| formula | space group | system | method | remark | result | observed |
|---|---|---|---|---|---|---|
| loss of one F atom from adsorbed CF2O to the Co(0001) surface, leaving CFO* and F* | - | - | harmonic transition-state theory on RPBE//rev-vdW-DF2 | the reactant is unbound in this method, so this means little | log10 of the forward rate coefficient in s⁻¹ at 200 °C 11.5; log10 of the forward rate coefficient in s⁻¹ at 300 °C 11.8; log10 of the forward rate coefficient in s⁻¹ at 400 °C 11.9 | - |
| the reaction SiFI2* → SiI2* + F* on Si-terminated NbSi2(10-12) | - | - | RPBE//rev-vdW-DF2 | not checked against measurements; the surface itself rearranges | reaction energy with each species adsorbed separately 0.15 eV | - |
| β-Si3N4(0001) with 6.0 surface NH2 and 6.0 surface NH species per square nanometre | - | reaction N-H* + BCl3 → N-BCl2* + HCl (first ligand exchange), 1.50 nm² cell | transition-state theory on rev-vdW-DF2//r2SCAN+rVV10 | r2SCAN+rVV10 missed its lab check on barriers; the saddle may be that of another motion | log10 of the rate coefficient in s⁻¹ for crossing the barrier out of the adsorbed state at 100 °C 1.6; log10 of the rate coefficient in s⁻¹ for crossing the barrier out of the adsorbed state at 200 °C 4.0; log10 of the rate coefficient in s⁻¹ for crossing the barrier out of the adsorbed state at 300 °C 5.6; log10 of the rate coefficient in s⁻¹ for crossing the barrier out of the adsorbed state at 400 °C 6.7 | - |
| reaction N(CH3)2* + N2H4* → HN(CH3)2* + NH2NH* on Mo/N-terminated β-Mo2N(001) | - | - | r2SCAN+rVV10//rev-vdW-DF2 | not checked against measurements | reaction energy with each species adsorbed separately -0.60 eV | - |
| 4H-SiC(0001), with one OH on each top Si atom, after replacing 1.0 OH per nm² by Cl | - | reaction OH(surface) + 1/2 Cl2(g) → Cl(surface) + 1/2 O2(g) + 1/2 H2(g), 0.98 nm² cell | HSE06//r2SCAN+rVV10 | r2SCAN+rVV10 missed its lab check on metals; on the hexagonally stacked one of this polytype's two terraces; the starting surface has a lower form | average reaction energy from zero to this coverage 2.07 eV | - |
| nickel monosilicide (NiSi) | Pnma, orthorhombic | (111) facet, outer planes as cut: Ni/Si/Si/Ni at depths of 0.0/0.1/0.2/0.3 Å, axes: 5.2 × 3.4 × 5.6 Å | r2SCAN+rVV10//rev-vdW-DF2 | not checked against measurements | WF 4.83 eV | NiSi (Pnma): work function 4.84 eV (approximate value) |
| otherwise H-covered Si(001)-(2×1) with SB steps (rebonded) | - | reaction BH3(g) → BH2* + H* (dissociative adsorption) at two neighbouring rebonded atoms at a step's foot (bare Ge and bare Ge), 4.73 nm² cell | HSE06-D3(BJ)//r2SCAN+rVV10 | r2SCAN+rVV10 missed its lab check on barriers; a higher saddle may lie on the way; the saddle covers only a later part of the step | activation barrier from the start of the path 0.01 eV; ETS − E(separated reactants) -1.42 eV; activation energy of the reverse reaction 0.52 eV | - |
| reaction SiCl2SiCl3* → SiCl3* + SiCl2* on Si-terminated tetragonal MoSi2(112) precovered with 7.3 N per nm² | - | 1.24 nm² cell | harmonic transition-state theory on rev-vdW-DF2 | this method missed its lab check on clean surfaces' barriers; the surface itself rearranges; the layer has a lower arrangement that the search missed; may include a further rebuilding of the surface; a lower path, on which other bonds change too, may exist | log10 of the forward rate coefficient in s⁻¹ at 200 °C -2.4; log10 of the forward rate coefficient in s⁻¹ at 300 °C 0.2; log10 of the forward rate coefficient in s⁻¹ at 400 °C 2.1 | - |
| a-InGaZnO4 at a low density of 5.24 g/cm³ | - | O atom (bonded to 1 In, 1 Ga and 1 Zn; 3.91 Å from the defect) at interstitial H (charge +1; as a hydroxyl; nearest metals In at 2.6 Å, Zn at 2.7 Å, Zn at 2.7 Å, Zn at 2.7 Å and Ga at 3.3 Å) | r2SCAN | not checked against measurements; a learned potential made the glass; without the cell's charged background, about 0.2 eV higher per unit of positive charge; with the core hole its sign may differ | initial-state O 1s binding energy relative to the average for oxygen in the defect-free film -0.32 eV; O 1s BE shift (initial state only, same atom, defective minus pristine) 0.14 eV | - |
| gaseous Hf(vinyl)Cl3 | - | name: trichloro(vinyl)hafnium | ωB97M-V//ωB97X-D3(BJ) | - | energy change of the cation on relaxation from the neutral geometry -1.02 eV; anion energy change on optimisation from the neutral molecule's geometry -0.34 eV | - |
| gas-phase dissociation HiPr-fmd⁺ → CH3CHNHCHNCH(CH3)2 + CH3⁺ | - | parent molecule: N,N'-diisopropylformamidine | ωB97M-V//ωB97X-D3(BJ) | not checked against measurements | dissociation energy at 0 K 5.34 eV | - |
| gaseous ZrCl4 | - | name: zirconium tetrachloride | ωB97X-D3(BJ) | - | Hirshfeld charge on Zr 0.63 e; Hirshfeld charge on each Cl atom -0.16 e | - |